Computed values

| Formula | Space group | System | Method | Remark | ¹⁹⁷Au isotropic hyperfine coupling constant [MHz] | Dipolar part T of the ¹⁹⁷Au hyperfine coupling (A∥ = a_iso + 2T) [MHz] |
|---|---|---|---|---|---|---|
| monoclinic HfO2 | P21/c | Au on Hf's site, charge -2, spin 1/2, about C1 symmetry, nucleus: Au with 4 O at 2.06 to 2.23 Å, part of the defect and with the most spin | DD-PBE0 on HSE06 geometries | transition-metal guests' couplings missed their lab check; the orbital term is left out, and may be large | -193 | -25.6 |
| alpha-quartz silica | - | Au_Si center, charge -2, spin 1/2, about C1 symmetry, nucleus: Au with 4 O at 1.97 to 2.38 Å, part of the defect and with the most spin | DD-PBE0 on HSE06 geometries | transition-metal guests' couplings missed their lab check; the orbital term is left out, and may be large | 436 | 21.1 |
| silicon | - | Au_Si-H_i complex, charge 0, spin 1, about Cs symmetry, nucleus: Au with 1 H at 1.71 Å and 4 Si at 2.36 to 2.55 Å, part of the defect and with the most spin | PBEsol on HSE06 geometries | transition-metal guests' couplings missed their lab check; the ground state is unsure; the orbital term is left out, and may be large | -10.8 | -7.07 |
| beta-Si3N4 | P63/m | Au on Si's site, charge +1, spin 1, about C1 symmetry, nucleus: Au with 4 N at 1.94 to 2.14 Å, part of the defect, 1.94 Å from the atom with the most spin | DD-PBE0 on HSE06 geometries | transition-metal guests' couplings missed their lab check; the orbital term is left out, and may be large | -83.0 | 9.31 |